First-principles data

pseudomorphic Al0.25Ga0.75N/GaN(0001), model's 80 Ga atoms bonded to four N in the GaN in a stack
functional: PBEsol on HSE06 geometries
remark: atoms' shifts narrowly missed their lab check; one small model of the interface; the alloy is an ordered stand-in
average initial-state gallium 2p core-level binding energy shift with respect to the mean line position within the GaN: 0.00 eV
min. initial-state Ga 2p CLS (vs. GaN interior average): -0.05 eV
maximum gallium 2p binding-energy shift neglecting final-state relaxation, relative to the GaN-interior mean: 0.05 eV

pseudomorphic Al0.5Ga0.5N on GaN(0001), model's 80 Ga atoms bonded to four N in the GaN in a stack
functional: PBEsol on HSE06 geometries
remark: atoms' shifts narrowly missed their lab check; one small model of the interface; the alloy is an ordered stand-in
average initial-state gallium 2p core-level binding energy shift with respect to the mean line position within the GaN: 0.00 eV
min. initial-state Ga 2p CLS (vs. GaN interior average): -0.09 eV
maximum gallium 2p binding-energy shift neglecting final-state relaxation, relative to the GaN-interior mean: 0.12 eV

(1-100) GaN capped with SiO2, model's 14 Ga atoms bonded to three N and one O in the GaN in a stack
functional: PBEsol on HSE06 geometries
remark: atoms' shifts narrowly missed their lab check; one small model of the interface
average initial-state gallium 2p core-level binding energy shift with respect to the mean line position within the GaN: -0.18 eV
min. initial-state Ga 2p CLS (vs. GaN interior average): -0.41 eV
maximum gallium 2p binding-energy shift neglecting final-state relaxation, relative to the GaN-interior mean: 0.00 eV

amorphous InGaZnO4 capped with amorphous SiO2, model's 11 Ga atoms bonded to five O in the amorphous InGaZnO4 in a stack
functional: PBEsol on HSE06 geometries
remark: atoms' shifts narrowly missed their lab check; one small model of the interface
mean initial-state Ga 2p BE shift vs. the mean line inside the a-InGaZnO4: 0.01 eV
min ΔEB(Ga 2p, initial state) relative to the amorphous InGaZnO4 interior mean: -0.20 eV
highest initial-state Ga 2p CLS from the average line in the interior of the amorphous InGaZnO4: 0.35 eV